First-principles data

Crystal	Space group	Case	Theory	Remark	Result
Nb	No. 229	Pt_Nb at the unstable stacking fault along the 1/2[1$\bar{1}$1] slip path on (110)	r²SCAN	not checked against measurements	segregation energy at the site closest to the fault plane (negative = bound) 0.276 eV; segregation energy at the lowest-energy site near the fault (negative = bound) 0.049 eV; change in fault energy per 1% of sites, estimated for a dilute random solid solution 21.8 mJ/m²
single Ga-for-Ti substitution 1.1 Å under the mixed Si–Ti termination of Ti$_5$Si$_3$(0001)	-	-	BEEF-vdW on rescaled rev-vdW-DF2 geometries	the same calculation in rev-vdW-DF2 missed its lab check on pure metals; reference state: run without spin, though it may be magnetic	segregation energy relative to the equivalent site 3.8 Å below the surface (negative if this site is favored) -0.05 eV
HfN	Fm-3m	Pt on Hf's site at the coherent twin boundary through the cations on (111)	r²SCAN	not checked against measurements; the reference site may not be converged; a lower structure may be missing	segregation energy at the site closest to the fault plane (negative = bound) 0.402 eV; segregation energy at the lowest-energy site near the fault (negative = bound) 0.276 eV; change in fault energy per 1% of sites, estimated for a dilute random solid solution 22.9 mJ/m²
GaP	No. 216	N replacing P at the coherent twin interface with (111) twin plane, a rotation twin, charge 0	HSE06 on r2SCAN geometries (VASP)	not checked against measurements	segregation energy at the site closest to the fault plane (negative = bound) 0.005 eV; segregation energy at the lowest-energy site near the fault (negative = bound) 0.001 eV